First-principles data

Formula	Symmetry	Functional	Cell volume per atom [Å3/atom]
In2NpI4Br2	C2/m	r2SCAN+U	43.3
UHfS4	Imma	r2SCAN+rVV10	26.1